Computed values

1. amorphous Si3N4, surface groups: 4.3 NH2/nm² + 4.3 NH/nm², tricarbonyl(2,3-dimethylbutadiene)ruthenium adsorbed, 1.16 nm² cell: ωB97M-V//r2SCAN+rVV10 (remark: not checked against measurements; one patch of a glass that a learned potential made; the slab has a lower form) non-dissociative adsorption energy (negative if bound) -0.84 eV